Simulation summary

The (010) surface of C10H12MnN2O6 (space group C2/c) (ending in 2 H (out of O2H2) over 2 O (out of O2H2) and 2 H, from the bulk band edges) was studied in r2SCAN+rVV10, where its IP equals 5.28 eV.